A surface Ru atom (bonded to 9 Ru, and to Cl of the adsorbate; level with the adsorbate-free surface's top heavy atom; one of 3 alike) beside reacted AlMeCl2 (split into CH3AlCl (on Ru) and Cl (on Ru)) on bare Ru(0001) slab (areal coverage of 0.99 per square nanometer) was studied in PBEsol ΔSCF on r2SCAN+rVV10 geometries (remark: its lab check passed, but had no case like this; other products may be lower), where its binding energy Eb of the ruthenium 3d5/2 level with respect to the Fermi energy after calibration to one experimental line equals 279.77 eV and its ΔBE(Ru 3d5/2) vs. the substrate peak equals -0.22 eV.
A surface Ru atom (bonded to 6 Al and 4 Ru, and to O of the adsorbate; level with the adsorbate-free surface's top heavy atom; one of 2 alike) beside reacted RuO4 (split into O2Ru (on Al and Ru) and 2 × O (on Al and Ru)) on bare RuAl(110) (coverage 1.00 per nm²) was studied in PBEsol ΔSCF on r2SCAN+rVV10 geometries (remark: its lab check passed, but had no case like this; its calibration, in a metal, may not carry over; other products may be lower), where its binding energy Eb of the ruthenium 3d5/2 level with respect to the Fermi energy after calibration to one experimental line equals 278.98 eV.
A Ru atom (in C8H10O2Ru; bonded to 6 C, and to N of the surface) of the adsorbed product of the step Ru(dmbd)(CO)3 → Ru(dmbd)(CO)2* + CO (dmbd = 2,3-dimethylbutadiene) on β-Si3N4 (0001) with surface densities of 6.0 nm⁻² for NH2 and 6.0 nm⁻² for NH (areal coverage of 0.67 per square nanometer) was studied in PBEsol ΔSCF on r2SCAN+rVV10 geometries (remark: its lab check passed, but had no case like this; its calibration, in a metal, may not carry over; the product may have lower forms; less sure for a transition metal in a compound), where its EB(Ru 3d5/2) (adsorbate-free surface E_vac = 0, calibrated to one experimental line) equals 284.81 eV.